First-principles data

Task: estimate the GGA-PBEsol result for Rb2CuAuIBr5 (Fmm2, No. 42) (remark: doubtful: the cell and its end members may not have kept one structure).
Answer: energy of mixing ΔE_mix (reference states: Rb2CuAuI6 and Rb2CuAuBr6, both in space group I4/mmm) -2.475 meV per atom

Q: What does HSE give for a neutral C-on-S antisite in Y2CS (R-3m) (28-atom cell, from the pure elements) (remark: doubtful: it includes the strain energy of another functional's geometry)?
A: The ΔEf is 7.3 eV.

Task: estimate the r2SCAN+rVV10 result for Co substituting for Ru in Ru2Al3 (I4/mmm) (1 in 10).
Answer: average DOS within approximately ±0.4 eV of the Fermi level 0.255 states/eV per atom

Q: What does optB88-vdW give for the neutral point defect v_S (site 2 of 2) in Y6BiAs2S3 (P-1, No. 2) (36-site supercell, all Δμ = 0 relative to the elemental phases) (remark: doubtful: it includes the strain energy of another functional's geometry)?
A: The ΔEf is 4.9 eV.

Q: What does HSE03 give for the InAl2As2Sb(1 0 0) surface (I-4m2, No. 119) (thickness t = 8.5 Å) (remark: doubtful: it includes the strain energy of another functional's geometry)?
A: The specific surface energy is 0.6 J m-2.

Task: estimate the r2SCANh result for the neutral point defect Hf_i in HfPt2O6 (P-31m, No. 162) (27 atoms per supercell).
Answer: calculated energy separation between the highest filled and lowest empty states 0.812 eV

Task: estimate the DFT-LDA result for MoCoGe4 (Pmc21, No. 26).
Answer: average DOS within approximately ±0.4 eV of the Fermi level 0.436 states/eV per atom

Task: estimate the GGA-PBEsol result for the point defect Hf_Y in YRhAu2 (P4/mmm, No. 123) (on 1 of 8 sublattice sites).
Answer: ΔE_sub 0.6 eV

Task: estimate the PBEsol+DMFT result for Mn3Co3Si2 (R3m, No. 160).
Answer: largest paramagnetic-state d-shell local moment at long times 3.273 μ_B and max. instantaneous d moment 3.483 μ_B

Task: estimate the rMS-RPBEl result for a neutral Ru vacancy in Ta2W2Ru (I4/mmm) (25-atom cell, from the pure elements) (remark: doubtful: it includes the strain energy of another functional's geometry).
Answer: ΔEf 2.4 eV

Q: What does HSE give for the Zn3S2Te(10-10) surface (P63mc, No. 186) (thickness t = 6.8 Å)?
A: The calculated energy gap is 1.5 eV.

Q: What does DD-r2SCANH give for SrAg2S2 (I41/amd, No. 141)?
A: The calculated maximum gap around the Fermi energy is 3.509 eV and the calculated energy separation between the highest filled and lowest empty states is 3.509 eV.

Q: What does GGA-PBEsol give for Sb substituting for Ge in Ti4AlGeC2 (P-6m2) (1 in 4)?
A: The average DOS within approximately ±0.4 eV of the Fermi level is 0.402 states/eV per atom.

Task: estimate the rev-vdW-DF2 result for the point defect Hf_Ti in TiPtCu4 (F-43m, No. 216) (on 1 of 4 sublattice sites) (remark: doubtful: it includes the strain energy of another functional's geometry).
Answer: ΔE_sub -0.8 eV

Q: What does DFT-LDA give for ScHf3Te8 (C2/m)?
A: The calculated energy gap is 0.0 eV.

Q: What does rVV10+SOC give for a sheet of MnAsSe4 (C2/m) (1 layer)?
A: The average DOS within approximately ±0.2 eV of the Fermi level is 0.342 states/eV per atom, the largest local magnetic moment (spin contribution) is 2.722 μ_B and the largest absolute orbital contribution to an atom's magnetic moment is 0.031 μ_B.

Q: What does r2SCAN+SOC give for Zr8In2C3N3 (P-3m1, No. 164)?
A: The average DOS within approximately ±0.4 eV of the Fermi level is 0.253 states/eV per atom.

Task: estimate the GGA-PBEsol result for the point defect Rb_Ba in BaCa2Au2 (Cmc21, No. 36) (on 1 of 6 sublattice sites).
Answer: average DOS within approximately ±0.4 eV of the Fermi level 0.681 states/eV per atom

Task: estimate the r²SCAN result for the point defect Pb_Pt (site 1 of 2) in Pt3Al (I4/mcm, No. 140) (on 1 of 24 sublattice sites).
Answer: ΔE_sub 1.4 eV

Q: What does r2SCAN+rVV10 give for substitutional vanadium on the hafnium site in Hf2Co6B (P4/mmm, No. 123) (on 1 of 8 sublattice sites) (remark: doubtful)?
A: The average DOS within approximately ±0.4 eV of the Fermi level is 0.480 states/eV per atom, the spin polarisation near the Fermi level is -68.29 %, the net spin magnetisation per cell is 10.92 μ_B and the largest local magnetic moment (spin contribution) is 1.206 μ_B.

Q: What does r2SCAN+D3(BJ) give for Al2SiSe (I-42d, No. 122)?
A: The calculated energy gap is 1.5 eV.

Q: What does HSE give for the ordered InP0.5As0.5(0 1 0) surface (Pmc21, No. 26) (thickness t = 14.6 Å)?
A: The electron affinity χ is 4.0 eV.

Task: estimate the GGA-PBEsol result for the neutral point defect v_Si (next to 3 Nb, 5 Si, 1 Ta and 1 W) in TaNbWSi6 (Fmm2, No. 42) (27-site supercell, all Δμ = 0 relative to the elemental phases).
Answer: ΔEf 3.4 eV

Task: estimate the r²SCAN result for the point defect O_N (site 1 of 3) in VW5N6 (P-6m2, No. 187) (on 1 of 24 sublattice sites).
Answer: average DOS within approximately ±0.4 eV of the Fermi level 0.452 states/eV per atom

Task: estimate the HSE result for the SrPt2CuSi2(10-10) surface (P-3m1, No. 164) (thickness t = 14.4 Å) (remark: doubtful: it includes the strain energy of another functional's geometry).
Answer: specific surface energy 1.6 J m-2

Q: What does r²SCAN give for the point defect Si_Ga in Ca2Mg3Ga (R-3m, No. 166) (25% Si doping)?
A: The a-axis length is 5.989 Å, the lattice constant c is 14.76 Å, the avg. dopant–NN distance (6 neighbors) is 2.989 Å and the relative change in volume per atom is -0.896 %.

Task: estimate the PBEsol+DMFT result for the point defect Ti_In in fluorite-type AuIn2 (25% Ti doping).
Answer: largest paramagnetic-state d-shell local moment at long times 0.367 μ_B and max. instantaneous d moment 1.701 μ_B

Task: estimate the DFT-LDA result for cubic Laves phase TiCr2.
Answer: average DOS within approximately ±0.4 eV of the Fermi level 0.695 states/eV per atom

Task: estimate the GGA-PBEsol result for the neutral point defect v_Sr in Sr2Nb2O7 (C2/m, No. 12) (33-site supercell, all Δμ = 0 relative to the elemental phases).
Answer: ΔEf 10.5 eV

Task: estimate the HSE result for the point defect Ni_Hf (4-fold site) in Hf3Si2 (P4/mbm, No. 127) (on 1 of 18 sublattice sites).
Answer: average DOS within approximately ±0.4 eV of the Fermi level 0.480 states/eV per atom

Q: What does HSE give for the ThTlTe2Br(1 0 0) surface (P21/m, No. 11) (thickness t = 9.1 Å)?
A: The calculated energy gap is 2.0 eV.

Q: What does HSE give for TiSiC2 (Pmc21)?
A: The calculated maximum gap around the Fermi energy is 1.395 eV and the calculated energy separation between the highest filled and lowest empty states is 1.395 eV.